{"formula": "ordered MgTe₀.₈Se₀.₂", "sg": "P3m1, trigonal", "case": "(112̄0) face", "xc": "r2SCAN+rVV10", "surface energy [J/m²]": 0.44}
{"formula": "Ti₄CrBi₂", "sg": "I4/mcm, tetragonal", "xc": "r2SCAN meta-GGA", "largest atomic moment [μB]": 1.10, "magnetisation [T]": 0.02, "size of the spin polarisation at Fermi level [%]": 30, "lead of parallel spins over the best other order [meV per magnetic atom]": 5}
{"formula": "InGeSe3", "sg": "P-31m", "case": "carriers: holes", "xc": "HSE06 with spin-orbit coupling where it matters, averaged at 300 K, over all directions", "mean hole mass in HSE06 [mₑ]": 0.65}
{"formula": "Mg2RhCu3", "sg": "R-3m", "case": "(0001) surface", "xc": "r2SCAN+rVV10", "surface energy [J/m²]": 1.63}
{"formula": "In₁₅IrSe₁₆S₈", "sg": "Cm, monoclinic", "xc": "r2SCANh", "density [g/cm³]": 4.25, "energy above competing phases [meV/atom]": 107}
{"formula": "Na₂NbI₆", "sg": "R3̄, rhombohedral", "xc": "r2SCAN+rVV10", "shear modulus [GPa]": 6, "Young's modulus [GPa]": 16}
{"formula": "NaCuTe₂", "sg": "P2₁/c, monoclinic", "case": "neutral vacant Cu site (Va_Cu)", "xc": "r2SCAN+rVV10", "change of the net moment by a vacancy [μB]": 0.00}
{"formula": "Ag₂Ga₂Se₃S", "sg": "C2, monoclinic", "case": "interstitial H atom (Hᵢ)", "xc": "r2SCAN, against HSE06's band edges", "defect's donor level, below the conduction-band bottom [eV]": 0.21, "defect's deepest level, from the nearer band edge [eV]": 0.21, "defect's acceptor level, above the valence-band top [eV]": 1.44, "formation energy of interstitial H⁺ at the valence-band top [eV]": 0.53}
{"formula": "YAlSiO₅", "sg": "Pbam, orthorhombic", "xc": "r2SCAN+U, at the ground state's structure", "estimated depth of Ce³⁺'s 5d level below the conduction band [eV]": 0.61}
{"formula": "AgHg₂GaS₄", "sg": "I4̄2m, tetragonal", "case": "(001) face", "xc": "HSE06, as a correction to r2SCAN+rVV10", "ionisation energy by HSE06 [eV]": 5.95, "electron affinity by HSE06 at the most stable face [eV]": 4.73}
{"formula": "PrTh3As4", "sg": "Cmmm", "xc": "r2SCAN+rVV10", "bulk modulus [GPa]": 100}
{"formula": "UOs₂Si₂", "sg": "I4/mmm, tetragonal", "xc": "r2SCAN meta-GGA", "shear modulus [GPa]": 101, "Young's modulus [GPa]": 258}
{"formula": "Ca2P2Se6", "sg": "P21/c", "case": "(011) surface", "xc": "r2SCAN+rVV10", "remark": "about 0.4 eV more on a face of like energy", "semilocal electron affinity [eV]": 3.16, "semilocal ionisation energy [eV]": 5.72}
{"formula": "HfGe₂O₆", "sg": "C2/c, monoclinic", "xc": "r2SCAN+rVV10", "density [g/cm³]": 5.60, "energy above competing phases [meV/atom]": 106, "cohesive energy [eV/atom]": 6.01}
{"formula": "Ba₂GaTe₄", "sg": "P2₁/c, monoclinic", "xc": "HSE06 hybrid DFT", "calculated band gap [eV]": 1.07}
{"formula": "γ-sodium ferrite", "xc": "HSE06 hybrid DFT", "formation energy [eV per atom]": -1.79, "measured": "Na2Fe2O4 (phase not stated): formation enthalpy = -1330.5 kJ/mol (298 K)"}